Computed values

In2PAs (space group P3m1, trigonal), uniaxial strain ∥ [0001]: -0.5% by DFT (LDA) => energy difference ΔE with respect to the unstrained lattice 0.201 meV/atom, uniaxial tensile stress (negative in compression) -0.520 GPa
In2GeSiO7 (space group Cm), +3.6% biaxial strain in the (001) plane, other dimensions held by DFT-PBEsol (remark: doubtful) => hole effective mass (harmonic mean over directions) 1.528 m₀